First-principles data

C6H28N6S6Ge2 (P-1) | DFT (LDA) (remark: doubtful: the cell isn't fully relaxed) | harmonic mean of the directional hole effective masses: 9.310 m0